a Si vacancy near the interface of Si3N4 on Si(111) (4.6 Å into the Si from interface 1, at a site bonded to 4 Si) was studied in TASK (remark: one site in one model; one charge is only metastable; a nearby site is lower; a lower state of another sort isn't counted; not converged with the cell's size; the same calculation in HSE06 missed its lab check), where its -1/-2 trap level above the silicon valence band edge equals 1.14 eV. Al(CH3)ClF on Al/Ru-terminated RuAl(110) was studied in rev-vdW-DF2, where its closest Al(ads)–Ru(surf) contact equals 2.57 Å, its shortest bond from adsorbate Al to surface Al equals 2.77 Å, its closest Cl(ads)–Ru(surf) contact equals 2.51 Å, its closest F(ads)–Al(surf) contact equals 1.97 Å, its Al–C bond distance in the adsorbate equals 1.96 Å and its C–H bond distance in the adsorbate equals 1.10 Å. the Mo/o-Hf0.5Zr0.5O2/Mo stack in short circuit ((001)-oriented Pca2_1 film, (110)-oriented metal) (8 cation planes thick, ordered alloy, bcc Mo strained to fit the film, single domain, polarization counted from cubic fluorite, with In in place of all the outermost cations and 1/2 O removed for each outermost cation at its top interface, polarized toward the top interface) was studied in RPBE on r2SCAN+rVV10 geometries (remark: not checked against measurements; an interface reacted), where its electron barrier shift ΔΦe at the upper interface (nonstoichiometric minus stoichiometric) equals 0.77 eV. Within HSE06-D3(BJ)//r2SCAN+rVV10, the ligand transfer F* + BCl3 → Cl* + BFCl2, which hands Cl to a top Hf atom (originally bonded to 6 F; already with 2 Cl in place of as many F) on HfF4(100) surface (1.52 nm² surface cell) (remark: r2SCAN+rVV10 missed its lab check on barriers; other bonds change too) is found to have an activation energy from the adsorbed state of 0.65 eV, a TS energy relative to separated reactants of 0.31 eV, a backward barrier from the adsorbed product state of 0.67 eV and an overall energy barrier, desorption included (largest energy rise from any state to any later state) of 0.65 eV.